Computed values

MgAg2TeSe4 (Imma, #74), ordered, space group Imma, 62% unlike pairs by HSE06 (remark: doubtful: it includes the strain energy of another functional's geometry) → energy relative to the Imma order with 46% unlike pairs 21.68 meV/atom